| Crystal | Symmetry | System | Method | Remark | Result |
|---|---|---|---|---|---|
| Pd7Hf | Fm-3m, No. 225 | - | HSEsol | - | electronic DOS in a window of about ±0.2 eV centered on the Fermi energy 0.365 states/eV per atom |
| Zn2PdY3 | P4/mmm, No. 123 | +1.2% uniaxial strain parallel to [001] | DFT (PBEsol) | - | electronic DOS in a window of about ±0.2 eV centered on the Fermi energy 0.703 states/eV per atom; energy relative to the unstrained structure 0.523 meV per atom; applied uniaxial stress (σ > 0 for tension) 0.872 GPa |
| La4Rh4AlIn | C2/m | - | DFT (r2SCAN) | - | electronic DOS in a window of about ±0.2 eV centered on the Fermi energy 0.725 states/eV per atom |
| V3S2Se4 | P3m1 | - | rev-vdW-DF2 | - | electronic DOS in a window of about ±0.2 eV centered on the Fermi energy 0.528 states/eV per atom; spin polarization around the Fermi energy -22.66 %; largest on-site spin moment 0.785 μ_B |
| ZnMg2S2Te | P3m1, No. 156 | - | hybrid DFT (HSE06) | - | electronic DOS in a window of about ±0.2 eV centered on the Fermi energy 0.046 states/eV per atom |
| MnCo4Ga5 | P4/mmm | - | optPBE-vdW | - | electronic DOS in a window of about ±0.2 eV centered on the Fermi energy 0.477 states/eV per atom; spin polarization around the Fermi energy 1.36 %; largest on-site spin moment 2.317 μ_B |
| AlB2-type niobium diboride | - | (10-10) in-plane biaxial strain of +2.4% | rSCAN | - | electronic DOS in a window of about ±0.2 eV centered on the Fermi energy 0.364 states/eV per atom; average Fermi velocity 7.977 10⁵ m/s |
| PbAlBa2S6 | P4/mmm, No. 123 | - | DFT (PBEsol) | - | electronic DOS in a window of about ±0.2 eV centered on the Fermi energy 0.652 states/eV per atom |
| SnTi2N | P63/mmc, No. 194 | (0001) in-plane biaxial strain of -2% | DFT (r2SCAN) | - | electronic DOS in a window of about ±0.2 eV centered on the Fermi energy 0.633 states/eV per atom; energy relative to the unstrained structure 1.517 meV per atom; average in-plane stress (tensile positive) -1.950 GPa |
| WRe4Ta2 | C2/m, No. 12 | - | HSE12s | - | electronic DOS in a window of about ±0.2 eV centered on the Fermi energy 0.520 states/eV per atom |
| silicon carbide | P-4m2, No. 115 | - | DFT (r2SCAN) | - | electronic DOS in a window of about ±0.2 eV centered on the Fermi energy 0.233 states/eV per atom |
| CoYGe | P63/mmc, No. 194 | in the UCoGe lattice | DFT (PBEsol) | - | electronic DOS in a window of about ±0.2 eV centered on the Fermi energy 0.622 states/eV per atom; largest on-site spin moment 0.000 μ_B |
| V4ZnAlC2 | P-6m2 | - | HISS | - | electronic DOS in a window of about ±0.2 eV centered on the Fermi energy 0.471 states/eV per atom |
| PbPt6Ta | P4/mmm, No. 123 | - | LAK | - | electronic DOS in a window of about ±0.2 eV centered on the Fermi energy 0.482 states/eV per atom |
| Cu2ScSi2 | I4/mmm, No. 139 | pressurized to 16 GPa | AM05 | - | electronic DOS in a window of about ±0.2 eV centered on the Fermi energy 0.224 states/eV per atom |
| Cr3B4 | Immm, No. 71 | pressurized to 4 GPa | rSCAN | - | electronic DOS in a window of about ±0.2 eV centered on the Fermi energy 0.597 states/eV per atom |
| Zr3CrAl2C2 | P3m1 | - | DFT (r2SCAN) | - | electronic DOS in a window of about ±0.2 eV centered on the Fermi energy 0.336 states/eV per atom; spin polarization around the Fermi energy 13.15 %; largest on-site spin moment 2.425 μ_B |
| Ag3Au2 | R-3m, No. 166 | - | MS-PBEl | - | electronic DOS in a window of about ±0.2 eV centered on the Fermi energy 0.269 states/eV per atom |
| Ir8Mn | I4/mmm, No. 139 | - | TM | - | electronic DOS in a window of about ±0.2 eV centered on the Fermi energy 0.877 states/eV per atom; spin polarization around the Fermi energy 0.86 %; largest on-site spin moment 2.723 μ_B |
| PtTi3O | Pm-3m, No. 221 | - | optB88-vdW | - | electronic DOS in a window of about ±0.2 eV centered on the Fermi energy 0.954 states/eV per atom; spin polarization around the Fermi energy 15.10 %; largest on-site spin moment 0.247 μ_B |
| Al2Co3 | P4/mmm, No. 123 | - | DFT (r2SCAN) | doubtful | electronic DOS in a window of about ±0.2 eV centered on the Fermi energy 0.497 states/eV per atom; spin polarization around the Fermi energy -37.20 % |
| AgCo3Ru | R3m, No. 160 | pressurized to 8 GPa | rSCAN | - | electronic DOS in a window of about ±0.2 eV centered on the Fermi energy 0.826 states/eV per atom; spin polarization around the Fermi energy -34.62 %; largest on-site spin moment 1.973 μ_B |
| ScHf2NbC4 | P2/m | - | DFT (PBEsol) | - | electronic DOS in a window of about ±0.2 eV centered on the Fermi energy 0.162 states/eV per atom |
| Ni2Pd3RuSi3 | Amm2, No. 38 | - | WC | - | electronic DOS in a window of about ±0.2 eV centered on the Fermi energy 0.500 states/eV per atom |